compound, symmetry, theory, result
intermetallic Pd5Ag2Au5, "C2/m, #12", r²SCAN, reflectivity for light of wavelength 450 nm 51 %; reflectivity for light of wavelength 550 nm 56 %; reflectivity for light of wavelength 633 nm 60 %; reflectivity for light of wavelength 650 nm 61 %
C18H21N, "P-1, #2", r2SCAN+rVV10 shifted to the HSE06 gap, absorption threshold for vertical transitions at α = 1 μm⁻¹ 5.34 eV; theoretical offset of the absorption onset above the band gap 0.05 eV; absorption threshold for vertical transitions at α = 10 μm⁻¹ 5.35 eV; absorption coefficient at 589 nm from direct transitions 0.00 per μm; theoretical maximum power conversion efficiency of a 0.5 μm thick solar cell from direct absorption 0.0 %
intermetallic V3Pd2, "I4/mmm, #139", r²SCAN, V 3d PDOS per atom integrated over occupied states 3.9; centroid of the occupied V 3d PDOS (EF = 0) -1.91 eV; Pd 4d PDOS per atom integrated over occupied states 9.3; centroid of the occupied Pd 4d PDOS (EF = 0) -3.39 eV
Y3Cr2N6 (yttrium chromium nitride), "C2/m, #12", HSE06, theoretical Eg 0.0 eV